Computed values

compound; symmetry; system; functional; remark; net reaction energy per atom removed [eV]
a-AlF₃; -; reaction Al* + 3 F* + 3 HBr(g) → Al vacancy + AlBr3(g) + 3 HF(g) at a top Al atom (originally bonded to 5 F), surface area of 1.39 nm² per cell; ωB97M-V//r2SCAN+rVV10; "r2SCAN+rVV10 missed its lab check on which materials etch; one site of one small amorphous model"; 4.85
bulk solid HfF₄; C2/c; etch reaction HfF4(s) + HBr(g) → HfF3Br(g) + HF(g); RPBE//r2SCAN+rVV10; only r2SCAN+rVV10 has a lab check's verdict; 0.70
fluorinated monoclinic HfO2(-111), with 18.3 F per nm²; -; reaction Hf* + 4 F* + 2 HCOOH(g) → Hf vacancy + HfF2(HCOO)2(g) + 2 HF(g) at a top Hf atom (originally bonded to already come out onto the surface, 6.3 Å from its site, and has 6 F), in a rebuilt form of the surface, 1.31 nm² cell; r2SCAN+rVV10; "this method missed its lab check on which materials etch; the surface has many rebuilt forms, and lower ones may exist; the surface is metastable, as it has a lower form"; 3.14
amorphous ZrF4; -; reaction Zr* + 4 F* + 2 Hacac(g) → Zr vacancy + ZrF2(acac)2(g) + 2 HF(g) at a top Zr atom (originally bonded to 6 F), 1.39 nm² cell; HSE06-D3(BJ)//r2SCAN+rVV10; "r2SCAN+rVV10 missed its lab check on which materials etch; one site of one small amorphous model"; 2.31
GaF₃(011̄2) at its fivefold site; -; reaction Ga* + 3 F* + 2 Sn(acac)2(g) → Ga vacancy + GaF(acac)2(g) + 2 SnF(acac)(g) at a top Ga atom (originally bonded to 5 F), surface area of 2.01 nm² per cell; r2SCAN+rVV10; this method missed its lab check on which materials etch; 3.17
δ-ZnCl2(100); -; reaction Zn* + 2 Cl* + Hacac(g) → Zn vacancy + ZnCl(acac)(g) + HCl(g) at a top Zn atom (originally bonded to 4 Cl), 1.82 nm² cell; HSE06-D3(BJ)//r2SCAN+rVV10; r2SCAN+rVV10 missed its lab check on which materials etch; 2.75
bulk solid NiCl₂; R-3m; etch reaction NiCl2(s) + 2 PEt3(g) → NiCl2(PEt3)2(g); HSE06-D3(BJ)//r2SCAN+rVV10; "only r2SCAN+rVV10 has a lab check's verdict; another spin state is close in energy"; -0.65
CuI(110) facet; -; reaction Cu* + I* + HNMe2(g) → Cu vacancy + Cu(NMe2)(g) + HI(g) at a top Cu atom (originally bonded to 3 I), surface area of 1.52 nm² per cell; HSE06-D3(BJ)//r2SCAN+rVV10; "r2SCAN+rVV10 missed its lab check on which materials etch; includes a rearrangement of the surface; the vacancy's form may be peculiar to r2SCAN+rVV10"; 6.52
Ir(111) with an adatom; -; reaction Ir* + 2 HCl(g) + PMe3(g) → IrCl2(PMe3)(g) + H2(g) at the added Ir atom (originally bonded to 3 Ir), surface area of 1.59 nm² per cell; rev-vdW-DF2//r2SCAN+rVV10; "not checked against measurements; its electronic state is in doubt"; -1.12
fluorinated wurtzite ZnO(10-10), with 11.9 F per nm²; -; reaction Zn* + 2 F* + 2 H(Me2amd)(g) → Zn vacancy + Zn(Me2amd)2(g) + 2 HF(g) (Me2amd = N,N'-dimethylacetamidinate) at a top Zn atom (originally bonded to 4 F and 1 O), 1.34 nm² cell; r2SCAN+rVV10; "this method missed its lab check on which materials etch; the surface is metastable, as it has a lower form"; 2.69
amorphous HfO2 with 6.7 F per nm²; -; reaction Hf* + 4 F* + 4 SiCl4(g) → Hf vacancy + HfCl4(g) + 4 SiFCl3(g) at a top Hf atom (originally bonded to 5 F and 1 O), 1.19 nm² cell; r2SCAN+rVV10; "this method missed its lab check on which materials etch; one patch of a glass that a learned potential made; the surface is metastable, as it has a lower form"; 2.90
surface-fluorinated bixbyite In₂O₃(111) (F coverage: 3.4 atoms/nm²); -; reaction In* + 3 F* + SiI4(g) → In vacancy + InF2I(g) + SiFI3(g) at a top In atom (originally bonded to 3 O and 3 F), surface area of 1.78 nm² per cell; rev-vdW-DF2//r2SCAN+rVV10; r2SCAN+rVV10 missed its lab check on which materials etch; 4.02
LiF(100) facet; -; reaction Li* + F* + 2 pyridine(g) → Li vacancy + LiF(py)2(g) (py = pyridine) at a top Li atom (originally bonded to 5 F), surface area of 1.18 nm² per cell; rev-vdW-DF2//r2SCAN+rVV10; not checked against measurements; 2.11
fluorinated (1̄11)-oriented slab of monoclinic ZrO₂ with 18.0 × 10¹⁴ fluorine atoms per cm²; -; reaction Zr* + 4 F* + PMe3(g) → Zr vacancy + ZrF4(PMe3)(g) at a top Zr atom (originally bonded to already come out onto the surface, 6.4 Å from its site, and has 6 F), rebuilt surface, 1.33 nm² simulation cell; rev-vdW-DF2//r2SCAN+rVV10; "not checked against measurements; the surface has many rebuilt forms, and lower ones may exist; the surface is metastable, as it has a lower form"; 1.22
bulk solid LaF₃; P-3c1; etch reaction LaF3(s) + 2 HBr(g) → LaFBr2(g) + 2 HF(g); HSE06-D3(BJ)//r2SCAN+rVV10; only r2SCAN+rVV10 has a lab check's verdict; 4.17
fluorinated beta-Ga₂O₃(010), 11.6 F/nm²; -; reaction Ga* + 3 F* + 3 SiBr4(g) → Ga vacancy + GaBr3(g) + 3 SiFBr3(g) at a top Ga atom (originally bonded to 3 F and 2 O), surface area of 1.37 nm² per cell; r2SCAN+rVV10; "this method missed its lab check on which materials etch; the surface is metastable, as it has a lower form"; 1.76